When K dissolved in Ru2Al3 (space group I4/mmm) (chemical-potential range limited by precipitation of the pure elements or by vacancies forming spontaneously, without other compounds as competing phases) is calculated with PBEsol on r2SCAN geometries (remark: the same calculation in r2SCAN missed its lab check; may not be converged with the cell's size; this route is in doubt), the equilibrium activation energy Q for diffusion via Ru vacancies in the Ru-rich limit, measured from its lowest-energy site is 5.76 eV and the equilibrium activation energy Q for diffusion via Ru vacancies in the Al-rich limit, measured from its lowest-energy site is 3.02 eV. When Cl on O's site next to Ga on Zr's site in monoclinic ZrO2 (space group P21/c) (charge -1, spin 1/2, on the O site with 3 Zr at a mean 2.09 Å, about C1 symmetry, nucleus: Cl with 1 Ga at 2.34 Å and 2 Zr at 2.51 to 2.54 Å, part of the defect, 2.51 Å from the atom with the most spin) is calculated with DFT-HSE06 (remark: this charge is never the stable one; the isotropic part lacks core polarization; in a test radical the isotropic part was over 25% off the all-electron value), the a_iso(³⁵Cl) is -1.17 MHz and the A_aniso(³⁵Cl) (A∥ = A_iso + 2A_aniso) is 0.47 MHz. We ran HSE06 on r2SCAN geometries on an interstitial Zr atom in amorphous hydrogenated silicon carbonitride, a-SiCN:H, containing 39 at.% H (in the 0 charge state, mean over the most stable site of each cell) (remark: not checked against measurements; the glass is a bond-switching model) and found that its solution energy (atomic Zr reference) is -5.43 eV. We ran PBEsol on rescaled r2SCAN geometries on a self-supporting film (orientation (110), thickness 0.47 nm) of HfSi2 (space group Cmcm) (atomic layers: 8, termination: Si on both faces, as-cut spacing to next Si layer: 0.38 Å, temperature: 300 K, transport direction: [1-10]) (remark: not checked against measurements) and found that its width-normalised Sharvin conductance GSh/W is 2.25 G₀/nm, its ballistic conductance normalised to cross-sectional area is 0.371 ×10¹⁵ S/m², its Sharvin conductance per unit area relative to the bulk value is 1.44 and its σ/σ_bulk (same constant τ) is 1.21. When the gas-phase reaction LaCp2(CF3) → LaCp2 + CF3 is calculated with a collision-limit estimate on ωB97M(2)//PBE0-D3(BJ) (remark: not checked against measurements), the log10 k∞ (s⁻¹), upper bound, 200 °C is -18.5, the log10 k∞ (s⁻¹), upper bound, 300 °C is -11.9 and the log10 k∞ (s⁻¹), upper bound, 400 °C is -7.2. We ran ωB97M-V//r2SCAN+rVV10 on the reaction Zr* + CO(g) → Zr(CO)* at a top Zr atom (originally bonded to 6 F; already out on the surface, 6.4 Å from its lattice site) on fluorinated m-ZrO2(-111) with 18.0 F/nm² (with surface reconstruction, 1.33 nm² surface cell) (remark: not checked against measurements; a state may be metastable; the surface has many rebuilt forms, and lower ones may exist; the surface is metastable, as it has a lower form) and found that its ligand uptake energy (negative = exothermic) is -0.57 eV. When an O atom (bonded to 2 In and 1 Ga; 3.30 Å from the defect) at an O vacancy (charge +2; the missing O was bonded to 1 In and 2 Ga; nearest metals Ga at 2.0 Å, Ga at 2.3 Å, In at 2.5 Å, Ga at 2.9 Å and Ga at 3.1 Å) in amorphous In-Ga-O with In:Ga = 1:2 is calculated with DFT-r2SCAN (remark: not checked against measurements; a learned potential made the glass; without the cell's charged background, about 0.2 eV higher per unit of positive charge; with the core hole its sign may differ), the initial-state ΔBE(O 1s) vs. the O mean in the defect-free film is 0.17 eV and the initial-state contribution to the O 1s binding energy shift, referenced to the same atom with no defect present is 0.15 eV. When B on C's site next to Mg on Si's site in 4H-SiC (space group P63mc) (4H polytype, charge 0, spin 1/2, on the hexagonal site of Si and the quasi-cubic site of C, about C1 symmetry, nucleus: Si with 4 C at 1.86 to 1.88 Å, 1.86 Å from the atom with the most spin) is calculated with DD-PBE0 on HSE06 geometries (remark: this charge is never the stable one), the site spin magnetisation (Voronoi-cell integration) is 0.003 electrons.